First-principles data

Co_i diffusion in cubic yttrium sesquioxide (path: the lowest for long-range travel, charge +1) was studied in r2SCAN meta-GGA (remark: the supercell may bias an open shell's anisotropy; not checked against measurements), where its rate of change of the diffusion barrier with equibiaxial tensile strain in the (001) plane, lowest value over orientations equals -39 meV/%, its strain derivative of the migration barrier for biaxial strain in the (001) plane (tensile positive), maximum over orientations equals 1 meV/%, its smallest signed change in migration barrier per unit tensile strain over all orientations, uniaxial stress along [110] equals -59 meV/% and its highest change in migration barrier per unit tensile strain over all orientations, uniaxial stress along [110] equals 52 meV/%.

Fe_i diffusion in rutile germanium(IV) oxide [#136] (path: the lowest for long-range travel along one line, charge +2) was studied in HSE06 hybrid DFT (remark: a change of spin could lower the barrier; the supercell may bias an open shell's anisotropy; not checked against measurements), where its dE_m/dε for in-plane biaxial strain, (001) plane (ε > 0 in tension) equals -121 meV/% and its strain sensitivity of the diffusion (migration) barrier, ∂Em/∂ε, uniaxial stress along [100], tension positive equals -33 meV/%.